We ran HSE06 on silver in an interstitial position in baddeleyite-type HfO₂ (N↑ − N↓ equivalent to 1 μB at q = +2 and 0 μB at q = +1) and found that its mass-weighted lattice relaxation ΔQ between the +2 and +1 charge states is 8.50 amu^½ Å and its ΔR_max between charge states +2 and +1 is 0.73 Å.
When lead on the silicon site in beta-Si₃N₄ (P6₃/m, #176) (N↑ − N↓ equivalent to 1 μB at q = -1 and 0 μB at q = -2) is calculated with DD-r²SCAN (remark: one charge is never the lowest (negative U); it has rearranged away from the named sites), the mass-weighted lattice relaxation ΔQ between the -1 and -2 charge states is 26.31 amu^½ Å and the ΔR_max between charge states -1 and -2 is 1.76 Å.
We ran DD-r²SCAN on vanadium in an interstitial position in Si (N↑ − N↓ equivalent to 3 μB at q = +2 and 4 μB at q = +1) (remark: this level is far from its measurements) and found that its mass-weighted lattice relaxation ΔQ between the +2 and +1 charge states is 0.39 amu^½ Å and its ΔR_max between charge states +2 and +1 is 0.02 Å.
When rhenium on the silicon site in 4H-SiC (P6₃mc, #186) (at the k site of Si, total magnetic moment 2 μ_B for q = +1 and 1 μ_B for q = 0) is calculated with DD-r²SCAN, the mass-weighted lattice relaxation ΔQ between the +1 and 0 charge states is 1.29 amu^½ Å and the ΔR_max between charge states +1 and 0 is 0.08 Å.